Simulation summary

Crystal; Space group; Case; Functional; Remark; Result
sixth transition state in the aqueous cleavage of the Si-N bond of Si(NH2)3-NHSi(OH)3 (a cluster model of silicon nitride) by HF with H3O⁺; -; "3 further explicit waters, etchant at 1 mol/L, its parts already together, associative path; at this point: H transfer"; B3LYP-D4/C-PCM; -; "Si–N_LG distance (LG: leaving group) 1.991 Å; imaginary frequency (absolute value) 427 cm⁻¹"
β-Si3N4(0001) with 6.0 NH2 and 6.0 NH per nm²; -; "reaction N-SiH2(NHtBu)* + H → N-SiH2* + tBuNH2 (ligand's removal by a hydrogen atom; following N-H* + SiH2(NHtBu)2 → N-SiH2(NHtBu)* + tBuNH2; the grafted Si is bonded to one NH of the surface), 1.50 nm² cell"; r2SCAN+rVV10; "not checked against measurements; no other adsorption site was searched"; energy of adsorption of the unreacted species (exothermic taken as negative) -0.14 eV
interstitial C atom close to the interface between SiO2 and 4H-SiC(1-100); -; 6.2 Å into 4H-SiC from interface 2, bonded to 1 C + 2 Si at charge +2 and to 4 Si at charge -2; r2SCAN meta-GGA; "one site in one model; the same calculation in HSE06 missed its lab check"; effective U for charge state +1 0.67 eV
bixbyite In2O3; Ia-3; Te on O's site, net spin 1 μB at charge +3 and 0 μB at charge +2, in a metastable form at charge +2; r2SCAN meta-GGA; "it has rearranged away from the named sites; one charge is never the lowest (negative U); this method missed its lab check"; "trap level Et − Ev (3+/2+) 1.05 eV; trap depth Ec − Et (3+/2+) 0.62 eV"